We ran DFT-PBEsol on the (0001) surface plane of MnAu3 (P63/mmc, no. 194) (9.4 Å thick film) (remark: not the ground state) and found that its net magnetization is 1.1 μB per atom.
When Y3Pt2PdIn2Sn (Amm2) is calculated with DFT-PBEsol, the heat of formation is -1.0 eV atom⁻¹.
When MnNi2Ga3 (P4/mmm, no. 123) is calculated with N12, the net magnetization is 0.4 μB per atom.
When the (001) surface of SrRh2As2 (P21/c) (12.6 Å film) is calculated with DFT-PBEsol, the computed energy gap is 0.0 eV.
We ran DFT-r2SCAN on the (101) surface of Nb4AlB (P4/mcc) (7.7 Å film) and found that its surface formation energy is 2.6 J m-2.
When KYSiSe3S (P21, no. 4) is calculated with DFT-HSE06, the ΔH_mix relative to KYSiS4 (P21) and KYSiSe4 (P21) is -0.660 meV per atom.
When Fe substituting for Zr in ZrO2 (Pca21) (1 in 8) is calculated with r2SCAN+rVV10, the computed largest energy gap near the Fermi level is 1.018 eV and the computed energy of the lowest unoccupied state relative to the highest occupied state is 1.018 eV. Experiment gives undoped ZrO2 (phase not stated) a band gap of 5.8 eV.
We ran DFT-PBEsol on Ta2Mo2Si2BC5 (Cm, no. 8) (closely spaced dopants) (remark: doubtful: the cells may differ in a second way, such as a distortion that only some of them made, so their differences needn't come from the stated change) and found that its binding energy Eb of the defect pair (negative for attraction) is -6.455 eV.
When the point defect Bi_Te in RhGeTe (Pbca, no. 61) (on 1 of 8 sublattice sites) is calculated with DFT-r2SCAN, the ΔE_sub is 1.1 eV.
We ran DFT-HSE06 on a neutral Sn-on-Si antisite (site 4 of 4) in Sn3Si4 (C2/m) (42-atom cell, Si-rich) (remark: doubtful: it includes the strain energy of another functional's geometry) and found that its formation energy E_f is -0.8 eV.
When BeZn3S2Se2 (R3m, no. 160) is calculated with DFT-r2SCAN, the hole conductivity effective mass (directional harmonic mean) is 0.409 m_0.
When IrCo2Al (P4/mmm, no. 123) is calculated with DFT-PBEsol, the atomic volume is 12 Å³/atom.
When the (001) surface plane of MoAl4 (I4/m, no. 87) (10.5 Å thick film) is calculated with r2SCAN+SOC (remark: doubtful: it includes the strain energy of another functional's geometry), the surface formation energy is 1.9 J m-2.
We ran DFT-HSE06 on the point defect Al_Zn (site 1 of 3) in MgLa2Zn4Si3 (C222, no. 21) (on 1 of 12 sublattice sites) and found that its ΔE_sub is 0.3 eV.
We ran DFT-r2SCAN on Ru5Rh4Pt (Pm) and found that its density of states within about 0.4 eV of the Fermi energy is 1.139 states/eV per atom.
We ran SevenNet-l3i5 (machine-learned potential) on CuAlF6 (R-3, no. 148) and found that its softest optical mode frequency at q = 0 (negative if unstable) is 131.5 cm^-1.
We ran DFT-r2SCAN on the (10-11) surface plane of ScFe6Ge6 (P6/mmm, no. 191) (11.3 Å thick film) (remark: not the ground state) and found that its surface formation energy is 1.4 J m-2.
We ran SOGGA on the point defect Va_Hf^{×} in Hf2Ni9Sn (P4/mmm, no. 123) (48-atom supercell) and found that its density of states within about 0.4 eV of the Fermi energy is 0.877 states/eV per atom.
When the (001) surface plane of FePt2 (I4/mmm, no. 139) (11.3 Å thick film) is calculated with DFT-HSE06 (remark: doubtful), the work function is 5.1 eV.
When Zr2Co12Si7 (P-6, no. 174) is calculated with DFT-r2SCAN, the cell length a is 8.968 Å and the c-axis length is 7.113 Å.
When a (100) film of Ca2Cu2Ga (about 8 Å thick) is calculated with GAM, the density of states within about 0.2 eV of the Fermi energy is 0.469 states/eV per atom.
We ran vdW-DF on a neutral H interstitial in Li2CaHfF8 (I-4) (24-atom cell) (remark: doubtful: differences from other cells or methods may come from unequal k-meshes, smearings or other settings) and found that its largest local spin magnetic moment μ_spin is 0.789 Bohr magnetons.
When O substituting for N in CoNi2AuN (P2/m) (1 in 6) is calculated with PBEsol+DMFT, the maximum long-time d-shell magnetic moment in the paramagnetic phase is 1.233 Bohr magnetons and the max. d-shell μ_inst is 1.676 Bohr magnetons.
When Ga substituting for Zn (4-fold site) in Ba2MgZn3Si4 (P-4m2) (1 in 12) is calculated with DFT-HSE06, the ΔE_sub is -0.3 eV.